Simulation summary

## S$_3$Sc$_2$Zr in P6$_3$/mmc, no. 194
r2SCAN meta-GGA results
absorption cross section per unit volume of a small sphere in water from 400 to 700 nm: 42 μm²/μm³
absorption cross section per unit volume of a small sphere in water from 700 to 1350 nm: 5.1 μm²/μm³

## CsCl-type MgTl
r2SCAN meta-GGA results
absorption cross section per unit volume of a small sphere in water from 400 to 700 nm: 12 μm²/μm³
absorption cross section per unit volume of a small sphere in water from 700 to 1350 nm: 0.55 μm²/μm³

## LaNiSi in I4$_1$md, no. 109
r2SCAN meta-GGA results
absorption cross section per unit volume of a small sphere in water from 400 to 700 nm: 20 μm²/μm³
absorption cross section per unit volume of a small sphere in water from 700 to 1350 nm: 6.1 μm²/μm³

## K3Cu2PdBr9 in P-3m1
r²SCAN+U+rVV10 results
absorption cross section per unit volume of a small sphere in water from 400 to 700 nm: 30 μm²/μm³
absorption cross section per unit volume of a small sphere in water from 700 to 1350 nm: 19 μm²/μm³

## Hf$_5$P$_6$Sc in C2/m, no. 12
r2SCAN meta-GGA results
absorption cross section per unit volume of a small sphere in water from 400 to 700 nm: 20 μm²/μm³
absorption cross section per unit volume of a small sphere in water from 700 to 1350 nm: 10 μm²/μm³

## Al$_3$CuIr$_2$Sc$_3$ in P-62m, no. 189
r2SCAN meta-GGA results
absorption cross section per unit volume of a small sphere in water from 400 to 700 nm: 15 μm²/μm³
absorption cross section per unit volume of a small sphere in water from 700 to 1350 nm: 5.3 μm²/μm³

## BaGa$_3$Rh$_2$ in Cmcm, no. 63
r2SCAN meta-GGA results
absorption cross section per unit volume of a small sphere in water from 400 to 700 nm: 23 μm²/μm³
absorption cross section per unit volume of a small sphere in water from 700 to 1350 nm: 5.7 μm²/μm³

## GeN$_2$Ti$_4$ in Cmcm, no. 63
r2SCAN meta-GGA results
absorption cross section per unit volume of a small sphere in water from 400 to 700 nm: 17 μm²/μm³
absorption cross section per unit volume of a small sphere in water from 700 to 1350 nm: 5.1 μm²/μm³

## CuGe2Se4 in P-42m
r²SCAN+rVV10 results
absorption cross section per unit volume of a small sphere in water from 400 to 700 nm: 11 μm²/μm³
absorption cross section per unit volume of a small sphere in water from 700 to 1350 nm: 11 μm²/μm³

## AgAl$_2$Zn in P4mm, no. 99
r2SCAN meta-GGA results
absorption cross section per unit volume of a small sphere in water from 400 to 700 nm: 6.3 μm²/μm³
absorption cross section per unit volume of a small sphere in water from 700 to 1350 nm: 1.9 μm²/μm³

## CFeNiSc$_2$ in P4/mmm, no. 123
r2SCAN meta-GGA results
absorption cross section per unit volume of a small sphere in water from 400 to 700 nm: 17 μm²/μm³
absorption cross section per unit volume of a small sphere in water from 700 to 1350 nm: 7.3 μm²/μm³

## Ca$_3$InMg$_2$ in P4/mmm, no. 123
r2SCAN meta-GGA results
absorption cross section per unit volume of a small sphere in water from 400 to 700 nm: 30 μm²/μm³
absorption cross section per unit volume of a small sphere in water from 700 to 1350 nm: 7.8 μm²/μm³